Calculated properties

Pt2Ti3Si4 (P3m1) by PET-OMat-S (machine-learned potential) -> C44 78.96 GPa, Poisson's ratio (Voigt–Reuss–Hill average) 0.384, isotropic aggregate VP 4.752 km s⁻¹, transverse sound velocity vt of the polycrystalline aggregate 2.064 km s⁻¹, ΘD (elastic) 271.8 K
CoNi3Cu4 (P-4m2) by PET-OMat-S (machine-learned potential) -> C44 100.6 GPa, Poisson's ratio (Voigt–Reuss–Hill average) 0.327, isotropic aggregate VP 5.418 km s⁻¹, transverse sound velocity vt of the polycrystalline aggregate 2.745 km s⁻¹, ΘD (elastic) 408.9 K
SrBaAs (I4/mmm) by PET-OMat-S (machine-learned potential) -> C44 16.31 GPa, Poisson's ratio (Voigt–Reuss–Hill average) 0.206, isotropic aggregate VP 3.285 km s⁻¹, transverse sound velocity vt of the polycrystalline aggregate 1.999 km s⁻¹, ΘD (elastic) 199.6 K
Pd5SnGe (P4/mmm) by PET-OMAD-S (machine-learned potential) -> C44 69.14 GPa, Poisson's ratio (Voigt–Reuss–Hill average) 0.337, isotropic aggregate VP 4.722 km s⁻¹, transverse sound velocity vt of the polycrystalline aggregate 2.343 km s⁻¹, ΘD (elastic) 312.0 K
V3MoAl2C2 (P3m1) by PET-OMat-S (machine-learned potential) -> C44 130.8 GPa, Poisson's ratio (Voigt–Reuss–Hill average) 0.212, isotropic aggregate VP 7.742 km s⁻¹, transverse sound velocity vt of the polycrystalline aggregate 4.682 km s⁻¹, ΘD (elastic) 666.0 K
CdTe (R3m) by PET-OMat-S (machine-learned potential) -> C44 11.23 GPa, Poisson's ratio (Voigt–Reuss–Hill average) 0.326, isotropic aggregate VP 3.035 km s⁻¹, transverse sound velocity vt of the polycrystalline aggregate 1.542 km s⁻¹, ΘD (elastic) 155.3 K [lab value: CdTe (zincblende, F-43m): Poisson's ratio 0.41, longitudinal speed of sound 3.35 km/s, transverse speed of sound 1.7 km/s (300 K), Debye temperature 160 K (calorimetric, low-temperature limit)]
Ga2AlAs2Sb (P3m1) by PBEsol -> C44 28.31 GPa, Poisson's ratio (Voigt–Reuss–Hill average) 0.262, estimated Vickers hardness (empirical correlation) 5.289 GPa, isotropic aggregate VP 4.709 km s⁻¹, transverse sound velocity vt of the polycrystalline aggregate 2.675 km s⁻¹, ΘD (elastic) 303.8 K
TiZr3SiGe (P-6m2) by MACE-MPA-0 (machine-learned potential) -> C44 59.02 GPa, Poisson's ratio (Voigt–Reuss–Hill average) 0.321, isotropic aggregate VP 5.641 km s⁻¹, transverse sound velocity vt of the polycrystalline aggregate 2.899 km s⁻¹, ΘD (elastic) 367.6 K
V5Ru3 (P4/mmm) by PET-OMAD-S (machine-learned potential) -> C44 102.0 GPa, Poisson's ratio (Voigt–Reuss–Hill average) 0.322, isotropic aggregate VP 6.391 km s⁻¹, transverse sound velocity vt of the polycrystalline aggregate 3.272 km s⁻¹, ΘD (elastic) 464.1 K
RuZn4Cd2 (I4/mmm) by MACE-MPA-0 (machine-learned potential) -> C44 56.57 GPa, Poisson's ratio (Voigt–Reuss–Hill average) 0.286, isotropic aggregate VP 4.374 km s⁻¹, transverse sound velocity vt of the polycrystalline aggregate 2.394 km s⁻¹, ΘD (elastic) 306.1 K
Hf2CrZn (P4/mmm) by MACE-MPA-0 (machine-learned potential) -> C44 58.82 GPa, Poisson's ratio (Voigt–Reuss–Hill average) 0.296, isotropic aggregate VP 3.900 km s⁻¹, transverse sound velocity vt of the polycrystalline aggregate 2.099 km s⁻¹, ΘD (elastic) 268.4 K
GdMnRuGe2 (I-4m2) by MACE-MPA-0 (machine-learned potential) (remark: not the ground state) -> C44 73.02 GPa, Poisson's ratio (Voigt–Reuss–Hill average) 0.305, isotropic aggregate VP 4.853 km s⁻¹, transverse sound velocity vt of the polycrystalline aggregate 2.569 km s⁻¹, ΘD (elastic) 327.9 K